Calculated properties

Within r2SCAN+rVV10 with HSE06 band edges, P-3m1 Tm2O2S(01-11) on I41/a BaMoO4(101) (remark: 4f levels left out) is found to have a valence offset (film less substrate) of 2.97 eV and a conduction offset (film less substrate) of 1.58 eV. an amorphous Ge<sub>2</sub>Ta<sub>2</sub>O<sub>9</sub>/GaN gate stack was studied in r2SCAN with hybrid band edges (remark: a learned potential made the glass), where its hole barrier equals 1.638 eV.